DFT results

Ba8Y3BiSb4O24 in Pm-3m was studied in r2SCAN+rVV10, where its net magnetization equals 0.0 Bohr magnetons per atom. The (332) surface of Zr2Pt in I4/mcm was studied in r²SCAN, where its surface formation energy equals 1.9 J/m².